Calculated properties

## lead germanide Pb5Ge11 (space group P3m1, trigonal), under biaxial strain of +2% in the (0001) plane
PET-OMat-S (machine-learned potential) results
strain-induced change in total energy: 6.544 meV per atom
mean in-plane stress σ∥ (positive = tensile): 1.717 GPa

## ruthenium cobalt nickel silicide RuCo2NiSi8 (space group R3m, rhombohedral), +2% (10-10) biaxial strain, out-of-plane dimension fixed
PET-OMat-S (machine-learned potential) results
strain-induced change in total energy: 10.35 meV per atom
mean in-plane stress σ∥ (positive = tensile): 6.102 GPa

## SnGeO4 (space group P-3m1), +2% biaxial strain in the (0001) plane, other dimensions held
LDA results
strain-induced change in total energy: 12.16 meV per atom
mean in-plane stress σ∥ (positive = tensile): 7.821 GPa

## ordered Hf0.25Zr0.25Ti0.5Si (space group Pm, monoclinic), under biaxial strain of +2.4% in the (001) plane
SevenNet-0 (machine-learned potential) results
strain-induced change in total energy: 11.79 meV per atom
mean in-plane stress σ∥ (positive = tensile): 4.734 GPa

## hafnium titanium nitride HfTi2N3 (space group I4/mmm, tetragonal), under biaxial strain of +2.4% in the (100) plane
SevenNet-0 (machine-learned potential) results
strain-induced change in total energy: 15.65 meV per atom
mean in-plane stress σ∥ (positive = tensile): 10.18 GPa

## TiO2(B) (space group C2/m), +2.4% biaxial strain in the (010) plane, other dimensions held
Buckingham (force field) results
strain-induced change in total energy: 17.82 meV per atom
mean in-plane stress σ∥ (positive = tensile): 9.380 GPa

## intermetallic Ag5CuSn2 (space group Pmm2, orthorhombic), under biaxial strain of -1% in the (100) plane
PBE results
remark: doubtful
strain-induced change in total energy: 0.977 meV per atom

## Sn2PtSSe5, 2D slab, isotropic in-plane strain of +4.5%
PET-MAD-S 1.6+D3(BJ) (machine-learned potential) results
strain-induced change in total energy: 44.77 meV per atom
mean normal membrane stress (tension positive): 3.584 N/m